the surface reaction HCOOH* + F* ⟶ HCOO* + HF* on the Mo(110) slab was studied in harmonic transition-state theory on optB88-vdW//rev-vdW-DF2 (remark: the same calculation in rev-vdW-DF2 missed its lab check on barriers), where its log10 of the forward rate constant in site⁻¹ s⁻¹ at 200 °C and unit coverages equals 8.3, its log10 of the forward rate constant in site⁻¹ s⁻¹ at 300 °C and unit coverages equals 9.5, its log10 of the forward rate constant in site⁻¹ s⁻¹ at 400 °C and unit coverages equals 10.3 and its log10 of the reverse rate coefficient in s⁻¹ per surface site at 300 °C, for unit coverages of the reacting species equals 13.1. the reaction Ru(dmbd)(CO)2* → Ru(dmbd)(CO)* + CO* on Ru(10-11) (dmbd: 2,3-dimethylbutadiene) was studied in harmonic transition-state theory on optB88-vdW//rev-vdW-DF2 (remark: the same calculation in rev-vdW-DF2 missed its lab check on barriers), where its lg(k_fwd/s⁻¹) at 200 °C equals 11.2, its lg(k_fwd/s⁻¹) at 300 °C equals 11.6, its lg(k_fwd/s⁻¹) at 400 °C equals 11.9 and its log10 of the reverse rate coefficient in s⁻¹ per surface site at 300 °C, for unit coverages of the reacting species equals 7.3.